HCOOH(ads) on Ir(111)
functional: rev-vdW-DF2
d_min(O–Ir), adsorbate O to surface Ir: 2.16 Å
longest O-C bond length in the adsorbate: 1.30 Å
d_C–H of the adsorbed species: 1.10 Å
d_O–H of the adsorbed species: 1.02 Å